| formula | symmetry | functional | result |
|---|---|---|---|
| Ti<sub>3</sub>VGe<sub>2</sub>C<sub>2</sub> | P3m1, No. 156 | DFT (r2SCAN) | elastic modulus c<sub>11</sub> 301 GPa; elastic modulus c<sub>12</sub> 90.0 GPa; elastic modulus c<sub>13</sub> 112 GPa; elastic modulus c<sub>33</sub> 320 GPa; elastic modulus c<sub>44</sub> 139 GPa; elastic modulus c<sub>14</sub> 1.5 GPa |
| Y<sub>2</sub>PdS | Cmcm, No. 63 | DFT (r2SCAN) | elastic modulus c<sub>44</sub> 48.3 GPa; elastic modulus c<sub>55</sub> 72.8 GPa; elastic modulus c<sub>66</sub> 31.4 GPa |
| ScMoNi<sub>6</sub> | Pmm2, No. 25 | DFT (r2SCAN) | elastic modulus c<sub>44</sub> 77.5 GPa; elastic modulus c<sub>55</sub> 72.4 GPa; elastic modulus c<sub>66</sub> 59.7 GPa |
| AuSn | Fm-3m | DFT (r2SCAN) | elastic modulus c<sub>11</sub> 155 GPa; elastic modulus c<sub>12</sub> 45.8 GPa; elastic modulus c<sub>44</sub> 0.7 GPa |
| KMnAs | P4/nmm, No. 129 | r²SCAN+rVV10 | elastic modulus c<sub>11</sub> 82.4 GPa; elastic modulus c<sub>12</sub> 5.9 GPa; elastic modulus c<sub>13</sub> 19.0 GPa; elastic modulus c<sub>33</sub> 46.8 GPa; elastic modulus c<sub>44</sub> 14.4 GPa; elastic modulus c<sub>66</sub> 32.1 GPa |
| Ca<sub>3</sub>Ga<sub>2</sub>Ge<sub>4</sub>O<sub>14</sub> | C2, No. 5 | DFT (r2SCAN) | elastic modulus c<sub>11</sub> 158 GPa; elastic modulus c<sub>12</sub> 95.1 GPa; elastic modulus c<sub>13</sub> 83.8 GPa; elastic modulus c<sub>22</sub> 161 GPa; elastic modulus c<sub>23</sub> 73.9 GPa; elastic modulus c<sub>33</sub> 242 GPa |
| CaLaAgSi<sub>3</sub> | Fmmm, No. 69 | DFT (r2SCAN) | elastic modulus c<sub>11</sub> 180 GPa; elastic modulus c<sub>12</sub> 37.0 GPa; elastic modulus c<sub>13</sub> 55.5 GPa; elastic modulus c<sub>22</sub> 113 GPa; elastic modulus c<sub>23</sub> 35.4 GPa; elastic modulus c<sub>33</sub> 175 GPa |
| K<sub>3</sub>Ho(PO<sub>4</sub>)<sub>2</sub> | P2<sub>1</sub>/m, No. 11 | DFT (r2SCAN) | elastic modulus c<sub>11</sub> 95.2 GPa; elastic modulus c<sub>12</sub> 22.9 GPa; elastic modulus c<sub>13</sub> 33.3 GPa; elastic modulus c<sub>22</sub> 128 GPa; elastic modulus c<sub>23</sub> 43.9 GPa; elastic modulus c<sub>33</sub> 157 GPa |
| C24H24MnN6O4 | P-1 | r²SCAN+rVV10 | elastic modulus c<sub>44</sub> 13.1 GPa; elastic modulus c<sub>55</sub> 9.7 GPa; elastic modulus c<sub>66</sub> 10.9 GPa; elastic modulus c<sub>14</sub> 0.5 GPa; elastic modulus c<sub>15</sub> 0.1 GPa; elastic modulus c<sub>16</sub> -10.9 GPa |
| BaAg<sub>2</sub>SiTe<sub>2</sub>Se<sub>2</sub> | C2, No. 5 | r²SCAN+rVV10 | elastic modulus c<sub>44</sub> 19.1 GPa; elastic modulus c<sub>55</sub> 8.6 GPa; elastic modulus c<sub>66</sub> 17.7 GPa; elastic modulus c<sub>15</sub> 4.4 GPa; elastic modulus c<sub>25</sub> -2.8 GPa; elastic modulus c<sub>35</sub> -2.4 GPa |
| MgV<sub>2</sub>O<sub>6</sub> | C2/m, No. 12 | DFT (r2SCAN) | elastic modulus c<sub>44</sub> 58.5 GPa; elastic modulus c<sub>55</sub> 31.1 GPa; elastic modulus c<sub>66</sub> 27.9 GPa; elastic modulus c<sub>15</sub> -23.5 GPa; elastic modulus c<sub>25</sub> 26.9 GPa; elastic modulus c<sub>35</sub> -27.4 GPa |
| CrPSe<sub>2</sub>S<sub>2</sub> | C2/m, No. 12 | r²SCAN+rVV10 | elastic modulus c<sub>44</sub> 11.7 GPa; elastic modulus c<sub>55</sub> 7.6 GPa; elastic modulus c<sub>66</sub> 47.5 GPa; elastic modulus c<sub>15</sub> 0.7 GPa; elastic modulus c<sub>25</sub> 3.2 GPa; elastic modulus c<sub>35</sub> -1.3 GPa |
| Ag<sub>5</sub>F<sub>7</sub> | P-1, No. 2 | DFT (r2SCAN) | elastic modulus c<sub>45</sub> -3.9 GPa; elastic modulus c<sub>46</sub> 1.6 GPa; elastic modulus c<sub>56</sub> -3.1 GPa |
| Sr<sub>2</sub>Sn(Se<sub>4</sub>)(OH)<sub>6</sub>·6H<sub>2</sub>O | P-1, No. 2 | r²SCAN+rVV10 | elastic modulus c<sub>44</sub> 6.7 GPa; elastic modulus c<sub>55</sub> 8.4 GPa; elastic modulus c<sub>66</sub> 24.1 GPa; elastic modulus c<sub>14</sub> 0.4 GPa; elastic modulus c<sub>15</sub> -0.4 GPa; elastic modulus c<sub>16</sub> 5.0 GPa |
| CoPdO<sub>3</sub> | R-3, No. 148 | r²SCAN+U | elastic modulus c<sub>11</sub> 311 GPa; elastic modulus c<sub>12</sub> 150 GPa; elastic modulus c<sub>13</sub> 142 GPa; elastic modulus c<sub>33</sub> 238 GPa; elastic modulus c<sub>44</sub> 66.8 GPa; elastic modulus c<sub>14</sub> 2.8 GPa |
| CaPd<sub>3</sub>P<sub>2</sub> | C2/m, No. 12 | DFT (r2SCAN) | elastic modulus c<sub>44</sub> 51.8 GPa; elastic modulus c<sub>55</sub> 54.7 GPa; elastic modulus c<sub>66</sub> 43.5 GPa; elastic modulus c<sub>15</sub> 11.2 GPa; elastic modulus c<sub>25</sub> 4.0 GPa; elastic modulus c<sub>35</sub> -8.2 GPa |